Formula, Symmetry, System, Theory, Density of states within about 0.4 eV of the Fermi level [states/eV per atom]
BaTaO3, Pm-3m, -, LAK, 0.240
Ba2Pd4Zn3Ga, P-4m2, "neutral Ga antisite on the Zn site (4-fold site), 30-atom cell", PBEsol, 0.458